First-principles data

crystal, system, functional, remark, result
Mo(PF3)6 adsorbed on Si-terminated tetragonal MoSi2(112) precovered with 1.8 PF3 per nm², cell cross-section 1.65 nm^2, rev-vdW-DF2, the layer rearranges into a lower form than its reference, length of the longest Mo-P bond within the adsorbed species 2.38 Å; length of the longest F-P bond within the adsorbed species 1.58 Å
reaction Al(CH3CH(CH2)CH3)2* + ZrCp2Cl2* → Al(CH3CH(CH2)CH3)2Cl* + ZrCp2Cl* on Al-terminated D023-ZrAl3(110), -, r²SCAN+rVV10//rev-vdW-DF2, this method puts whole depositions too far uphill, reaction energy with each species adsorbed separately -0.39 eV
one extra Ca atom in phosphosilicate glass whose P:Si atomic ratio is 1:8, "charge +1, Fermi level at the gap centre, ⟨lowest-energy site⟩ averaged over the simulation cells", HSE06 on r²SCAN geometries, not checked against measurements; the glass is a bond-switching model; charge or spin leaves the guest in some cells, solution energy referenced to the isolated Ca atom -3.26 eV
"bare tetragonal SrTiO3(001), SrO-ended", "ordered monolayer of the thiol C6H6S (R-SH → RS* + H*, R = phenyl, H* on a surface anion), 4.95 molecules per nm², 3 per cell", r²SCAN+rVV10 on rev-vdW-DF2 geometries, "not checked against measurements; protons moved, so the layer isn't quite the equation's product", energy change per molecule on reaction of the gas with the uncoated surface (negative if energy is released) -1.64 eV